Calculated properties

Crystal, Case, Functional, Remark, Result
amorphous Al2O3 surface bearing 7.2 OH groups per nm², "reaction [C11H19O2]* + Mo(CO)6 → [C11H19O2]Mo(CO)5* + CO at a full inhibitor layer of 2,2,6,6-tetramethyl-3,5-heptanedione (enol) (bound by Hthd + OH* → C11H19O2* + H2O; 1.8 per nm²), lateral cell area 1.11 nm², under 10 Pa of gas", transition-state theory on r2SCAN+rVV10, not checked against measurements; one patch of a glass that a learned potential made; the slab has a lower form; with estimated vibrations, "log10 of net reaction events per site per second at 150 °C, disregarding competing reactions -20.0; log10 of net reaction events per site per second at 250 °C, disregarding competing reactions -16.3; log10 of net reaction events per site per second at 350 °C, disregarding competing reactions -13.7"
amorphous SiO2 surface bearing 4.1 OH groups per nm², "reaction C6H15OSi* + H* → C6H16OSi at a full inhibitor layer of butyl(dimethylamino)dimethylsilane (bound by SiMe2(nBu)(NMe2) + H* → SiC6H15* + C2H7N; 2.1 per nm²), supercell area of 1.45 nm²", transition-state theory on optB88-vdW//r2SCAN+rVV10, r2SCAN+rVV10 missed its lab check on layers' densities and losses; a higher saddle may lie on the way; an unconfirmed saddle; one patch of a glass that a learned potential made; the saddle covers only part of the step; the slab has a lower form; with estimated vibrations, "log10 of net reaction events per site per second at 150 °C, disregarding competing reactions -17.1; log10 of net reaction events per site per second at 250 °C, disregarding competing reactions -10.1; log10 of net reaction events per site per second at 350 °C, disregarding competing reactions -5.3; log10 of net reaction events per site per second at 450 °C, disregarding competing reactions -1.9"
bare ruthenium(0001), "reaction AlCl3 → AlCl2* + Cl* at a full inhibitor layer of (dimethylamino)trimethylsilane (bound by SiMe3(NMe2) → SiC5H14N* + ½ H2; 1.9 per nm²), less one molecule per cell,, lateral cell area 1.57 nm², under 10 Pa of gas", transition-state theory on rev-vdW-DF2//r2SCAN+rVV10, "not checked against measurements; an unconfirmed saddle; the product can fall back, so it assumes a further step that takes 1 s; with estimated vibrations", "log10 of net reaction events per site per second at 150 °C, disregarding competing reactions 2.8; log10 of net reaction events per site per second at 250 °C, disregarding competing reactions 2.3; log10 of net reaction events per site per second at 350 °C, disregarding competing reactions 2.1"
wurtzite CoO(0001) with 5.7 bridging OH per nm² (a model of cobalt's native oxide), "reaction [C6H5N]H* + MoCl5 → [C6H5N]MoCl4* + HCl at a full inhibitor layer of aniline (bound by aniline + OH* → C6H6N* + H2O; 3.6 per nm²), 1.40 nm² cell, gas at 10 Pa", transition-state theory on r2SCAN+rVV10, "not checked against measurements; from a constrained structure, not a true saddle; its electronic state is in doubt; the adsorbed precursor is ionized, so this holds only at about one per cell; the separated products may be too high; with estimated vibrations", "log10 of net reaction events per site per second at 250 °C, disregarding competing reactions -1.2; log10 of net reaction events per site per second at 400 °C, disregarding competing reactions 2.1; log10 of net reaction events per site per second at 550 °C, disregarding competing reactions 2.7"
"NH2/NH-terminated amorphous Si3N4 (4.3 NH2/nm², 4.3 NH/nm²)", "reaction Mo(CO)6 → Mo(CO)5* + CO at a full inhibitor layer of 2,2,6,6-tetramethyl-3,5-heptanedione (enol) (bound by Hthd + NH2* → C11H19O2* + NH3; 1.7 per nm²), less one molecule per cell,, lateral cell area 1.16 nm², under 10 Pa of gas", transition-state theory on r2SCAN+rVV10, not checked against measurements; its edge-sharing tetrahedra may be unusually reactive; one patch of a glass that a learned potential made; the reference layer relaxed to a lower form; the slab has a lower form; with estimated vibrations, "log10 of net reaction events per site per second at 150 °C, disregarding competing reactions -8.0; log10 of net reaction events per site per second at 250 °C, disregarding competing reactions -6.6; log10 of net reaction events per site per second at 350 °C, disregarding competing reactions -5.6"
amorphous HfO2 surface bearing 6.7 OH groups per nm², "reaction OH* + CF3COOH → O2CCF3* + H2O, lateral cell area 1.19 nm², under 10 Pa of gas", transition-state theory on r2SCAN+rVV10, this method missed its lab check on sticking probabilities; an upper limit; no saddle was found; one patch of a glass that a learned potential made; with estimated vibrations, "log10 of net reaction events per site per second at 150 °C, disregarding competing reactions 4.4; log10 of net reaction events per site per second at 250 °C, disregarding competing reactions 4.3; log10 of net reaction events per site per second at 350 °C, disregarding competing reactions 4.3; log10 of net reaction events per site per second at 450 °C, disregarding competing reactions 4.3"
AlN(0001) with 0.75 ML NH2 + 0.25 ML NH3 on the surface Al atoms, "reaction N-H* + Mo(NtBu)2(NMe2)2 → N-Mo(NtBu)2(NMe2)* + HNMe2 (Mo(NtBu)2(NMe2)2 = bis(tert-butylimido)bis(dimethylamido)molybdenum), lateral cell area 1.00 nm², under 10 Pa of gas", transition-state theory on rev-vdW-DF2//r2SCAN+rVV10, this method missed its lab check on sticking probabilities; a lower path may exist; crowded by its periodic images; the polar slab has an unscreened field, "log10 of net reaction events per site per second at 150 °C, disregarding competing reactions -12.5; log10 of net reaction events per site per second at 250 °C, disregarding competing reactions -11.2; log10 of net reaction events per site per second at 350 °C, disregarding competing reactions -10.3; log10 of net reaction events per site per second at 450 °C, disregarding competing reactions -9.6"
amorphous Ta2O5 with 4.7 OH per nm², "reaction [C4H9O3P]H* + MoO2Cl2 → [C4H9O3P]MoO2Cl* + HCl at a full inhibitor layer of butylphosphonic acid (bound by BuPO3H2 + OH* → PC4H10O3* + H2O; 4.7 per nm²), 1.27 nm² cell, gas at 10 Pa", transition-state theory on optB88-vdW//r2SCAN+rVV10, not checked against measurements; one patch of a glass that a learned potential made; the slab has a lower form; with estimated vibrations, "log10 of net reaction events per site per second at 250 °C, disregarding competing reactions -5.7; log10 of net reaction events per site per second at 400 °C, disregarding competing reactions -4.4; log10 of net reaction events per site per second at 550 °C, disregarding competing reactions -3.6"
bare cobalt(0001), "reaction BuPO3H2 → O2P(OH)Bu* + H* (by O-H scission; BuPO3H2 = butylphosphonic acid), lateral cell area 1.47 nm², under 10 Pa of gas", transition-state theory on r2SCAN+rVV10, this method missed its lab check on sticking probabilities; assumes that the H is carried off, "log10 of net reaction events per site per second at 150 °C, disregarding competing reactions 4.3; log10 of net reaction events per site per second at 250 °C, disregarding competing reactions 4.3; log10 of net reaction events per site per second at 350 °C, disregarding competing reactions 4.3; log10 of net reaction events per site per second at 450 °C, disregarding competing reactions 4.2"
amorphous WO3 with 4.1 × 10¹⁴ OH/cm² (model of W native oxide), "reaction O-H* + Hf(MeCp)2Me2 → O-Hf(MeCp)2Me* + CH4 (Hf(MeCp)2Me2 = dimethylbis(methylcyclopentadienyl)hafnium), lateral cell area 1.46 nm², under 10 Pa of gas", transition-state theory on optB88-vdW//r2SCAN+rVV10, r2SCAN+rVV10 missed its lab check on sticking probabilities; one patch of a glass that a learned potential made, "log10 of net reaction events per site per second at 150 °C, disregarding competing reactions 4.1; log10 of net reaction events per site per second at 250 °C, disregarding competing reactions 4.1; log10 of net reaction events per site per second at 350 °C, disregarding competing reactions 4.0; log10 of net reaction events per site per second at 450 °C, disregarding competing reactions 3.7"
bare TiN(100), "reaction Mo(NMe2)4 → Mo(NMe2)3* + NMe2* (Mo(NMe2)4 = tetrakis(dimethylamido)molybdenum), 1.16 nm² cell, gas at 10 Pa", transition-state theory on optB88-vdW//r2SCAN+rVV10, "r2SCAN+rVV10 missed its lab check on sticking probabilities; a higher saddle may lie on the way; a structure isn't fully relaxed; crowded by its periodic images; the path was followed in a higher electronic state; the product can fall back, so it assumes a further step that takes 1 s; with estimated vibrations", "log10 of net reaction events per site per second at 150 °C, disregarding competing reactions 0.6; log10 of net reaction events per site per second at 250 °C, disregarding competing reactions 0.2; log10 of net reaction events per site per second at 350 °C, disregarding competing reactions 0.0; log10 of net reaction events per site per second at 450 °C, disregarding competing reactions -0.3"
amorphous TiO2 surface bearing 4.1 OH groups per nm², "reaction O-H* + RuCp2 → O-Ru(C5H5)* + CpH (RuCp2 = bis(cyclopentadienyl)ruthenium), lateral cell area 1.46 nm², under 10 Pa of gas", transition-state theory on optB88-vdW//r2SCAN+rVV10, r2SCAN+rVV10 missed its lab check on sticking probabilities; one patch of a glass that a learned potential made, "log10 of net reaction events per site per second at 150 °C, disregarding competing reactions -5.7; log10 of net reaction events per site per second at 250 °C, disregarding competing reactions -4.2; log10 of net reaction events per site per second at 350 °C, disregarding competing reactions -3.6; log10 of net reaction events per site per second at 450 °C, disregarding competing reactions -3.2"
"model native oxide of Cu: Cu2O(100), bridging OH coverage 5.6 per nm²", "reaction O-H* + HfI4 → O-HfI3* + HI, lateral cell area 1.43 nm², under 10 Pa of gas", transition-state theory on rev-vdW-DF2//r2SCAN+rVV10, this method missed its lab check on sticking probabilities; includes a rearrangement of the surface; with estimated vibrations, "log10 of net reaction events per site per second at 150 °C, disregarding competing reactions 0.3; log10 of net reaction events per site per second at 250 °C, disregarding competing reactions 2.4; log10 of net reaction events per site per second at 350 °C, disregarding competing reactions 2.2; log10 of net reaction events per site per second at 450 °C, disregarding competing reactions 1.7"
bare C54-TiSi2(001), "reaction MoO2Cl2 → MoO2Cl* + Cl* at a full inhibitor layer of butanal (bound by butanal → C4H7O* + H*; 3.8 per nm²), less one molecule per cell,, 1.57 nm² cell, gas at 10 Pa", transition-state theory on r2SCAN+rVV10, "not checked against measurements; an unconfirmed saddle; other bonds change too; the inhibitors move aside, over an unknown barrier; the product can fall back, so it assumes a further step that takes 1 s; the slab has a lower form; with estimated vibrations", "log10 of net reaction events per site per second at 250 °C, disregarding competing reactions 3.8; log10 of net reaction events per site per second at 400 °C, disregarding competing reactions 3.9; log10 of net reaction events per site per second at 550 °C, disregarding competing reactions 3.3"
bare tungsten(110), "reaction HfCp2Me2 → Hf(C5H5)2Me* + Me* (HfCp2Me2 = bis(cyclopentadienyl)dimethylhafnium) at a full inhibitor layer of ethanol (bound by EtOH → C2H5O* + ½ H2; 6.7 per nm²), less one molecule per cell,, lateral cell area 1.48 nm², under 10 Pa of gas", transition-state theory on r2SCAN+rVV10, "not checked against measurements; a product has no bond to the surface, and might desorb; an unconfirmed saddle; the product can fall back, so it assumes a further step that takes 1 s; the reference layer relaxed to a lower form; with estimated vibrations", "log10 of net reaction events per site per second at 150 °C, disregarding competing reactions -22.5; log10 of net reaction events per site per second at 250 °C, disregarding competing reactions -19.5; log10 of net reaction events per site per second at 350 °C, disregarding competing reactions -18.9"
"hydroxylated rutile SnO2(110), with 4.7 terminal OH and 4.7 bridging OH per nm²", "reaction SiMe3(NMe2) → SiC5H15N(H)* (in which the surface's O-H bond parts, with what it took from the surface in brackets; SiMe3(NMe2) = (dimethylamino)trimethylsilane), 1.29 nm² cell, gas at 10 Pa", transition-state theory on optB88-vdW//r2SCAN+rVV10, "r2SCAN+rVV10 missed its lab check on sticking probabilities; a lower, reacted state exists; no saddle was found; sensitive to the slab's thickness; the product can fall back, so it assumes a further step that takes 1 s; with estimated vibrations", "log10 of net reaction events per site per second at 150 °C, disregarding competing reactions -3.8; log10 of net reaction events per site per second at 250 °C, disregarding competing reactions -6.0; log10 of net reaction events per site per second at 350 °C, disregarding competing reactions -7.5; log10 of net reaction events per site per second at 450 °C, disregarding competing reactions -8.6"
2×1 reconstruction of the Si0.5Ge0.5 (100) surface terminated with one hydrogen per dimerized atom, "reaction SiH4 → SiH3* + H* (opening one of the surface's Si-Ge bonds), lateral cell area 1.22 nm², under 10 Pa of gas", transition-state theory on ωB97M-V//r2SCAN+rVV10, r2SCAN+rVV10 missed its lab check on sticking probabilities; one random arrangement of the alloy; with estimated vibrations, "log10 of net reaction events per site per second at 150 °C, disregarding competing reactions -20.9; log10 of net reaction events per site per second at 250 °C, disregarding competing reactions -16.4; log10 of net reaction events per site per second at 350 °C, disregarding competing reactions -13.3; log10 of net reaction events per site per second at 450 °C, disregarding competing reactions -11.0"
"amorphous Si2N2O surface terminated with 1.7 NH2, 3.4 OH and 3.4 NH groups per nm²", "reaction N-H* + MoCl5 → N-MoCl4* + HCl at a full inhibitor layer of (dimethylamino)trimethylsilane (bound by SiMe3(NMe2) + H* → SiC3H9* + C2H7N; 2.5 per nm²), less one molecule per cell,, lateral cell area 1.18 nm², under 10 Pa of gas", transition-state theory on HSE06-D3(BJ)//r2SCAN+rVV10, not checked against measurements; its edge-sharing tetrahedra may be unusually reactive; its electronic state is in doubt; one patch of a glass that a learned potential made; the slab has a lower form; with estimated vibrations, "log10 of net reaction events per site per second at 250 °C, disregarding competing reactions -3.2; log10 of net reaction events per site per second at 400 °C, disregarding competing reactions -2.9; log10 of net reaction events per site per second at 550 °C, disregarding competing reactions -2.7"
bare copper(111), "reaction HfCp(NMe2)3 → C11H22HfN3* + H* (by C-H scission; HfCp(NMe2)3 = (cyclopentadienyl)tris(dimethylamido)hafnium) at a full inhibitor layer of pyrrole (bound by pyrrole → C4H4N* + ½ H2; 4.0 per nm²), less one molecule per cell,, lateral cell area 1.48 nm², under 10 Pa of gas", transition-state theory on rev-vdW-DF2//r2SCAN+rVV10, "not checked against measurements; a product has no bond to the surface, and might desorb; assumes that the H is carried off; with estimated vibrations", "log10 of net reaction events per site per second at 150 °C, disregarding competing reactions 1.5; log10 of net reaction events per site per second at 250 °C, disregarding competing reactions 0.7; log10 of net reaction events per site per second at 350 °C, disregarding competing reactions 0.2"
bare molybdenum(110), "reaction [C4H10N]* + MoO2Cl2 → Cl* + [C4H10N]MoO2Cl* at a full inhibitor layer of butylamine (bound by BuNH2 → C4H10N* + ½ H2; 5.9 per nm²), lateral cell area 1.54 nm², under 10 Pa of gas", transition-state theory on r2SCAN+rVV10, "not checked against measurements; from a constrained structure, not a true saddle; other bonds change too; the adsorbed precursor is ionized, so this holds only at about one per cell; the top may be a constrained point on the way into the layer; with estimated vibrations", "log10 of net reaction events per site per second at 250 °C, disregarding competing reactions -15.4; log10 of net reaction events per site per second at 400 °C, disregarding competing reactions -12.1; log10 of net reaction events per site per second at 550 °C, disregarding competing reactions -9.9"
a-MoO3 with 4.1 OH/nm² (Mo native oxide model), "reaction Ru(EtCp)(NC4H4) → RuC11H13N(H)* (in which the surface's O-H bond parts, with what it took from the surface in brackets; Ru(EtCp)(NC4H4) = (ethylcyclopentadienyl)(pyrrolyl)ruthenium), lateral cell area 1.46 nm², under 10 Pa of gas", transition-state theory on rev-vdW-DF2//r2SCAN+rVV10, "this method missed its lab check on sticking probabilities; a higher saddle may lie on the way; no saddle was found; one patch of a glass that a learned potential made; the product can fall back, so it assumes a further step that takes 1 s", "log10 of net reaction events per site per second at 150 °C, disregarding competing reactions 3.9; log10 of net reaction events per site per second at 250 °C, disregarding competing reactions 0.5; log10 of net reaction events per site per second at 350 °C, disregarding competing reactions -1.9; log10 of net reaction events per site per second at 450 °C, disregarding competing reactions -3.7"
bare platinum(111), "reaction Mo(NMe2)4 → Mo(NMe2)3* + NMe2* (Mo(NMe2)4 = tetrakis(dimethylamido)molybdenum), lateral cell area 1.07 nm², under 10 Pa of gas", transition-state theory on r2SCAN+rVV10, "this method missed its lab check on sticking probabilities; a higher saddle may lie on the way; crowded by its periodic images; its electronic state is in doubt; other bonds change too; the product can fall back, so it assumes a further step that takes 1 s", "log10 of net reaction events per site per second at 150 °C, disregarding competing reactions 0.4; log10 of net reaction events per site per second at 250 °C, disregarding competing reactions 0.7; log10 of net reaction events per site per second at 350 °C, disregarding competing reactions 0.9; log10 of net reaction events per site per second at 450 °C, disregarding competing reactions 1.0"